Simulation summary

Task: estimate the rev-vdW-DF2 result for adsorbed AlH(N(CH₃)₂) on Al₃Ta(110) with Al termination.
Answer: work function change on adsorption (one adsorbate per 1.4 nm²) -0.24 eV and highest harmonic wavenumber of the adsorbate 2972 cm-1